compound  case  theory  remark  result
(Y + Mo)-doped rutile TiO<sub>2</sub> (16-f.u. cell, Ti sites substituted with 2 Y and 1 Mo)  lowest in energy of the arrangements tried, relaxed to σ<sub>ij</sub> = 0, P1 space group, indexed on the ideal rutile cell with a ≤ b  r2SCAN+rVV10  not checked against measurements; the rutile cell is partly reconstructed; the rutile cell can't hold a distortion that may lower it; undoped rutile TiO2 comes out much too soft; includes local shifts around the defects  mean Ti polar displacement ⟨u<sub>a</sub>⟩ 0.032 Å; mean polar off-centring of titanium along the b axis 0.001 Å; c component of the average Ti polar displacement 0.051 Å
perovskite SrTiO<sub>3</sub>/LaScO<sub>3</sub> (001) superlattice  period of 1 and 1 cation planes, no applied stress, Pc, pseudocubic lattice vectors with a ≤ b  r2SCAN+rVV10  not checked against measurements; omits the quantum motion that keeps real SrTiO3 non-polar  mean Ti polar displacement ⟨u<sub>a</sub>⟩ 0.106 Å; mean polar off-centring of titanium along the b axis 0.106 Å; c component of the average Ti polar displacement 0.009 Å
Pb-substituted perovskite SrTiO<sub>3</sub> (4 Pb on Sr sites per 8 formula units)  unstressed P42mc structure, one quasi-random configuration, a ≤ b ≤ c in pseudocubic notation  r2SCAN+rVV10  not checked against measurements; omits the quantum motion that keeps real SrTiO3 non-polar; includes local shifts around the defects  mean Ti polar displacement ⟨u<sub>a</sub>⟩ 0.000 Å; mean polar off-centring of titanium along the b axis 0.000 Å; c component of the average Ti polar displacement 0.206 Å
perovskite (BaTiO<sub>3</sub>)_8 containing 6 Ba-site La and 6 Ti-site Al  one quasi-random cell, stress-free, space group Ama2, pseudocubic axes a ≤ b ≤ c  LDA  not checked against measurements; includes local shifts around the defects  mean Ti polar displacement ⟨u<sub>a</sub>⟩ 0.000 Å; mean polar off-centring of titanium along the b axis 0.005 Å; c component of the average Ti polar displacement 0.005 Å; ionic polarisation (point-charge model, formal valences) 0.5 μC cm⁻²
anatase TiO2 with 1 B for Ti and 1 Ta for Ti in 16 formula units  lowest arrangement found, stress-free, space group P1, the ideal anatase cell's axes a ≤ b  r2SCAN+rVV10  not checked against measurements; includes local shifts around the defects  mean Ti polar displacement ⟨u<sub>a</sub>⟩ 0.011 Å; mean polar off-centring of titanium along the b axis 0.009 Å; c component of the average Ti polar displacement 0.004 Å
P-substituted anatase TiO<sub>2</sub> with 4 of the Ti atoms replaced and 1 removed in every 12 formula units  relaxed to zero stress, lowest-energy configuration sampled, SG P1, axes as in ideal anatase, a ≤ b  PBEsol  not checked against measurements; the anatase cell is partly reconstructed; includes local shifts around the defects  mean Ti polar displacement ⟨u<sub>a</sub>⟩ 0.016 Å; mean polar off-centring of titanium along the b axis 0.074 Å; c component of the average Ti polar displacement 0.015 Å; ionic polarisation (point-charge model, formal valences) 14.0 μC cm⁻²
(Al, Nb) co-doped Ruddlesden-Popper Sr<sub>5</sub>Ti<sub>4</sub>O<sub>13</sub> (1 Al and 1 Nb on Ti sites per 2 formula units)  lowest-energy arrangement found, stress-free, space group C2, axes of the ideal Ruddlesden-Popper cell with a ≤ b  LDA  not checked against measurements; includes local shifts around the defects  mean Ti polar displacement ⟨u<sub>a</sub>⟩ 0.000 Å; mean polar off-centring of titanium along the b axis 0.000 Å; c component of the average Ti polar displacement 0.006 Å; ionic polarisation (point-charge model, formal valences) 0.2 μC cm⁻²